the (11-20) TlCdInBr6 surface [P312] (3.5 Å film) was studied in DFT-PBEsol, where its surface energy equals 0.10 J/m^2.